{"compound": "hexagonal LuPt2Al3", "space_group": "P6/mmm", "method": "DFT-PBEsol", "elastic modulus C33 [GPa]": 324.2, "elastic modulus C44 [GPa]": 77.55, "ħω_p (directional average) [eV]": 5.144, "basal-plane Drude plasma energy ħω_p [eV]": 4.787, "Drude ħω_p (c-axis component) [eV]": 5.793, "ρ0λ averaged over transport directions [10⁻¹⁶ Ω m²]": 13.57}
{"compound": "Ti2TaNbN4", "space_group": "I4/mmm", "method": "DFT-PBEsol", "elastic modulus C33 [GPa]": 729.3, "elastic modulus C44 [GPa]": 125.8, "Poisson's ratio νH in the Hill approximation": 0.271, "longitudinal sound velocity vl (polycrystalline) [km/s]": 7.933, "isotropic aggregate VS [km/s]": 4.446, "Debye temperature from elastic wave velocities [K]": 685.1}
{"compound": "NaB2NbO6", "space_group": "R-3", "method": "DFT-PBEsol", "elastic modulus C33 [GPa]": 65.03, "elastic modulus C44 [GPa]": 14.45, "Poisson's ratio νH in the Hill approximation": 0.228}
{"compound": "MoRu7", "space_group": "P-6m2", "method": "DFT-PBEsol", "elastic modulus C33 [GPa]": 669.4, "elastic modulus C44 [GPa]": 182.7, "Poisson's ratio νH in the Hill approximation": 0.259, "longitudinal sound velocity vl (polycrystalline) [km/s]": 6.945, "isotropic aggregate VS [km/s]": 3.962, "Debye temperature from elastic wave velocities [K]": 549.6}
{"compound": "rhombohedral Al7P3AsSb3", "space_group": "R3m", "method": "DFT-PBEsol", "elastic modulus C33 [GPa]": 133.7, "elastic modulus C44 [GPa]": 30.51, "Poisson's ratio νH in the Hill approximation": 0.274, "empirical Vickers hardness estimate [GPa]": 5.381, "longitudinal sound velocity vl (polycrystalline) [km/s]": 5.697, "isotropic aggregate VS [km/s]": 3.181}
{"compound": "tetragonal Mg4AuCu3", "space_group": "P4/mmm", "method": "DFT-PBEsol", "elastic modulus C33 [GPa]": 85.07, "elastic modulus C44 [GPa]": 66.34, "Poisson's ratio νH in the Hill approximation": 0.349, "longitudinal sound velocity vl (polycrystalline) [km/s]": 4.268, "isotropic aggregate VS [km/s]": 2.057, "Debye temperature from elastic wave velocities [K]": 275.4}
{"compound": "tetragonal MgLiAgTiSe4", "space_group": "I-4", "method": "HISS", "elastic modulus C33 [GPa]": 49.81, "elastic modulus C44 [GPa]": 15.84, "highest Γ-point phonon frequency of the simulation cell [cm⁻¹]": 348.7, "Poisson's ratio νH in the Hill approximation": 0.363, "longitudinal sound velocity vl (polycrystalline) [km/s]": 3.748, "isotropic aggregate VS [km/s]": 1.738}
{"compound": "tetragonal In5N4As", "space_group": "I-4m2", "method": "DFT-PBEsol", "elastic modulus C33 [GPa]": 133.3, "elastic modulus C44 [GPa]": 39.56, "Poisson's ratio νH in the Hill approximation": 0.366, "empirical Vickers hardness estimate [GPa]": 4.916, "longitudinal sound velocity vl (polycrystalline) [km/s]": 4.808, "isotropic aggregate VS [km/s]": 2.211}
{"compound": "tetragonal Sr3CdIn2", "space_group": "P4/mmm", "method": "DFT-PBEsol", "elastic modulus C33 [GPa]": 43.52, "elastic modulus C44 [GPa]": 29.42, "ħω_p (directional average) [eV]": 4.676, "basal-plane Drude plasma energy ħω_p [eV]": 4.777, "Drude ħω_p (c-axis component) [eV]": 4.467, "ρ0λ averaged over transport directions [10⁻¹⁶ Ω m²]": 15.60}
{"compound": "rhombohedral MgZnAl4O8", "space_group": "R3m", "method": "DFT-PBEsol", "elastic modulus C33 [GPa]": 373.7, "elastic modulus C44 [GPa]": 90.91, "Poisson's ratio νH in the Hill approximation": 0.271, "longitudinal sound velocity vl (polycrystalline) [km/s]": 9.104, "isotropic aggregate VS [km/s]": 5.103, "Debye temperature from elastic wave velocities [K]": 800.5}
{"compound": "tetragonal La2W4PbSiGe2C2", "space_group": "I4mm", "method": "hybrid DFT (HSE06)", "elastic modulus C33 [GPa]": 248.8, "elastic modulus C44 [GPa]": 80.24, "highest Γ-point phonon frequency of the simulation cell [cm⁻¹]": 726.2, "Poisson's ratio νH in the Hill approximation": 0.248, "longitudinal sound velocity vl (polycrystalline) [km/s]": 5.225, "isotropic aggregate VS [km/s]": 3.026}
{"compound": "Cd4HgZnTe6", "space_group": "P3m1", "method": "DFT-PBEsol", "elastic modulus C33 [GPa]": 76.06, "elastic modulus C44 [GPa]": 12.18, "Poisson's ratio νH in the Hill approximation": 0.345, "longitudinal sound velocity vl (polycrystalline) [km/s]": 3.156, "isotropic aggregate VS [km/s]": 1.535, "Debye temperature from elastic wave velocities [K]": 159.8}